Computed values

| formula | symmetry | system | theory | result |
|---|---|---|---|---|
| (111)-oriented Sc6Ga2N surface | Fm-3m, No. 225 | 10.0 Å film | r²SCAN+rVV10 | mean density of states in a window of roughly ±0.2 eV centred on EF 1.066 states/eV per atom |
| Pd2AuCuSn4 | - | (10-10) thin film, about 11 Å thick, with Sb for the outermost Sn | optPBE-vdW | mean density of states in a window of roughly ±0.2 eV centred on EF 0.517 states/eV per atom |
| (111)-oriented β-Co surface | - | 6.0 Å film | DFT (PBEsol) | mean density of states in a window of roughly ±0.2 eV centred on EF 1.301 states/eV per atom; spin polarization ratio near the Fermi energy -77.87 %; largest local spin magnetic moment μ_spin 1.674 μB; E_MAE (easy axis > 0) 0.116 meV atom⁻¹; areal magnetocrystalline anisotropy energy density of the film (easy axis positive) 1.072 mJ/m²; orbital moment m_orb of the most strongly magnetic element 0.075 μB |
| Ti3Zn2O | P4132 | (001) surface, 6.7 Å film | HISS | mean density of states in a window of roughly ±0.2 eV centred on EF 0.419 states/eV per atom |
| (110)-oriented TiW3 surface | Fm-3m, No. 225 | 11.1 Å film | hybrid DFT (HSE06) | mean density of states in a window of roughly ±0.2 eV centred on EF 0.696 states/eV per atom |
| (110)-oriented Ru4RhPt3 surface | P4mm, No. 99 | 7.6 Å film | DFT (LDA) | mean density of states in a window of roughly ±0.2 eV centred on EF 1.388 states/eV per atom |
| (001)-oriented cubic V4GaSe8 surface | - | 15.1 Å film | DFT (PBEsol) | mean density of states in a window of roughly ±0.2 eV centred on EF 0.392 states/eV per atom; spin polarization ratio near the Fermi energy 9.73 %; largest local spin magnetic moment μ_spin 1.307 μB |
| (010)-oriented V9Cu surface | Cmmm, No. 65 | 5.9 Å film | DFT (PBEsol) | mean density of states in a window of roughly ±0.2 eV centred on EF 1.352 states/eV per atom |